DFT results

Q: What does r²SCAN give for Sn4Os3O14 (Pmn21)?
A: The magnetic moment is 0.0 Bohr magnetons per atom.

Q: What does HSE give for rhombohedral YKSe<sub>2</sub> (R-3m)?
A: The calculated bandgap energy is 2.8 eV.

Task: estimate the r²SCAN result for tetragonal Ga<sub>6</sub>PtK (P4/nbm).
Answer: crystallographic density D<sub>x</sub> 6.22 g/cm3, E<sub>compound</sub> − E<sub>competing</sub> phases 153 meV atom⁻¹, atomization energy per atom 3.16 eV per atom and DOS(E<sub>F</sub>) 0.42 per eV per atom

Task: estimate the r2SCAN+rVV10 result for K2S (Fm-3m).
Answer: rigidity modulus 10 GPa and E-modulus 25 GPa

Task: estimate the r²SCAN result for PaPdGa4Sn (Pmm2).
Answer: magnetic moment 0.0 Bohr magnetons per atom

Task: estimate the HSE result for Ge10Si7 (R-3m).
Answer: ΔH<sub>f</sub> 0.1 eV per atom

Task: estimate the r2SCAN+U result for the (11-1) surface of HfTiO4 (P2/c).
Answer: surface energy per unit area 1.3 J/m2

Q: What does r2SCAN+rVV10 give for monoclinic W<sub>10</sub>Sb<sub>3</sub>Se<sub>17</sub> (Pm)?
A: The bulk modulus K is 47 GPa.

Task: estimate the r2SCAN+rVV10 result for the cubic Tl<sub>2</sub>TeCl<sub>6</sub> (111) surface (Fm-3m).
Answer: IE (semilocal DFT) 6.62 eV and electron affinity E<sub>ea</sub> calculated with a semilocal XC functional 4.04 eV

Task: estimate the r2SCAN+rVV10 result for the orthorhombic SrB<sub>2</sub>O<sub>4</sub> (001) surface (Pbcn).
Answer: ionization potential 6.2 eV

Q: What does HSE give for K3CuTe2 (R-3c)?
A: The calculated direct gap E<sub>g</sub>^dir is 3.06 eV, the calculated E<sub>gap</sub> with SO coupling is 2.66 eV, the crystallographic density D<sub>x</sub> is 2.91 g/cm3 and the E<sub>compound</sub> − E<sub>competing</sub> phases is 20 meV atom⁻¹.

Task: estimate the r²SCAN result for the orthorhombic Ga<sub>8</sub>Ho<sub>3</sub> (114) surface (Immm) (remark: on (114), next to Ga and Ho).
Answer: DFT-r2SCAN energy of side-by-side H<sub>2</sub> dissociation products -0.27 eV

Q: What does r2SCAN+rVV10 give for trigonal As<sub>7</sub>Cl<sub>3</sub> (P-3)?
A: The crystallographic density D<sub>x</sub> is 3.90 g/cm3 and the E<sub>compound</sub> − E<sub>competing</sub> phases is 20 meV atom⁻¹.

Task: estimate the r²SCAN result for orthorhombic Nb<sub>5</sub>Cr<sub>7</sub>O<sub>24</sub> (Cmm2).
Answer: bulk modulus K 229 GPa

Task: estimate the r²SCAN result for trigonal Sn<sub>4</sub>Zr<sub>5</sub>N<sub>3</sub> (P-3m1).
Answer: ΔH<sub>f</sub> -1.1 eV per atom

Task: estimate the r2SCAN+rVV10 result for the rhombohedral AcTlS<sub>2</sub> (0001) surface (R-3m) (remark: may be polar).
Answer: surface energy per unit area 0.8 J/m2

Q: What does G0W0 from r2SCAN give for trigonal GaPHF (P-3m1)?
A: The calculated G0W0 band gap is 3.59 eV.

Q: What does r²SCAN give for the monoclinic AlNaSe<sub>2</sub> (111) surface (Cc) (remark: may be polar)?
A: The surface energy per unit area is 0.4 J/m2.

Task: estimate the RPBE result for the rhombohedral Co<sub>4</sub>Sb<sub>9</sub>As<sub>3</sub> (10-11) surface (R-3).
Answer: RPBE-calculated hydrogen adsorption energy ΔE_H* 0.09 eV

Task: estimate the HSE06 with spin-orbit coupling where it matters, at 300 K result for orthorhombic AlCuTeS (I2<sub>1</sub>2<sub>1</sub>2<sub>1</sub>).
Answer: HSE06 hole DOS mass 0.53 m_0

Task: estimate the r²SCAN result for the hexagonal Cu<sub>2</sub>SrSi (10-12) surface (P6<sub>3</sub>/mmc).
Answer: workfunction 3.2 eV

Q: What does r²SCAN give for the (001) surface of Ta2Ga3As (Amm2)?
A: The surface energy per unit area is 1.2 J/m2.

Q: What does r²SCAN give for GaHfOSe2 (R3m)?
A: The crystallographic density D<sub>x</sub> is 6.62 g/cm3, the E<sub>compound</sub> − E<sub>competing</sub> phases is 54 meV atom⁻¹ and the atomization energy per atom is 5.25 eV per atom.

Q: What does r2SCAN+rVV10 give for tetragonal Zn<sub>31</sub>PbTe<sub>32</sub> (P-4m2)?
A: The mean atomic volume is 29 Å^3/atom.

Task: estimate the r²SCAN result for a neutral sulfur vacancy in tetragonal Ba<sub>4</sub>NaSiS<sub>4</sub> (I-4) (at the S-rich extreme).
Answer: defect formation energy 4.9 eV

Q: What does r2SCAN+U give for PbV2O7 (R-3c) (element: O, face: (1 1 0))?
A: The surface oxygen vacancy formation energy is -0.41 eV.

Q: What does r2SCAN+rVV10 give for the (110) surface of LiPd2ScTe2 (P-4m2)?
A: The ionization potential is 4.2 eV.

Q: What does G0W0 from r2SCAN give for orthorhombic BeMgI<sub>4</sub> (I222) (start: r²SCAN)?
A: The lowest direct r2SCAN+G0W0 bandgap is 6.18 eV and the energy of the minimum direct gap above E<sub>g</sub> in r²SCAN-based G₀W₀ is 0.00 eV.

Q: What does r²SCAN give for monoclinic Al<sub>2</sub>MgCaLi<sub>2</sub>N<sub>4</sub> (Pc)?
A: The bulk modulus K is 106 GPa.

Q: What does r²SCAN give for monoclinic Bi<sub>4</sub>Re<sub>16</sub>Ta<sub>14</sub>Hf<sub>4</sub>Li (Cm)?
A: The mean atomic volume is 18 Å^3/atom.

Q: What does HSE give for triclinic Hf<sub>2</sub>Tm<sub>2</sub>O<sub>7</sub> (P1)?
A: The ΔH<sub>f</sub> is -3.7 eV per atom.

Task: estimate the GGA-PBEsol result for trigonal NbHfN<sub>2</sub> (P-3m1).
Answer: magnetic moment 0.0 Bohr magnetons per atom